First-principles data

When the (001) facet of osbornite (TiN) (t_film = 6.4 Å) is calculated with GGA-PBE, the density of states within about 0.2 eV of the Fermi level is 0.408 states/eV per atom.
We ran GGA-PBEsol on a neutral Mo vacancy (site 2 of 2) in MoN in P63/mmc, hexagonal (supercell size: 32 atoms) and found that its mean outward shift of the defect site's first shell of neighbours is 0.005 Å and its largest shift of a host atom is 0.092 Å.